The vacancy-sulfur pair (VB–SN) in BN (space group #216) (charge +1, spin 1/2, about Cs symmetry, nucleus: B with 4 N at 1.53 to 1.56 Å, 1.53 Å from the atom with the most spin, mean of 2 alike) was studied in DFT-HSE06 (remark: may be spin-contaminated), where its C_Q(¹¹B) equals -0.18 MHz, its site spin magnetisation (Voronoi-cell integration) equals -0.007 electrons, its l = 0 projected spin population in the atom's PAW sphere equals -0.004 electrons and its p-projected spin magnetization within the atom's PAW sphere equals -0.012 electrons.